DFT results

zinc-blende SiC (3C, F-43m) with 6.25% Ti substitution on the C sublattice (3.0×10²¹ dopants/cm³), non-SOC calculation, ordered array of charge-neutral dopants, undoped r2SCAN cell parameters, dopant point group 3m by TASK on r2SCAN geometries (remark: not checked against measurements; the valence band edge is ill-defined) => computed mean energy of the second-lowest impurity band in the gap (above the valence band edge) 1.27 eV, computed bottom of the second-lowest impurity band in the gap (above the valence band edge) 1.11 eV, computed top of the second-lowest impurity band in the gap (above the valence band edge) 1.47 eV, filling of the second-lowest impurity band in the gap 100 %, share on Ti of the second-lowest impurity band in the gap 47 %, share on Ti's neighbors of the second-lowest impurity band in the gap 21 %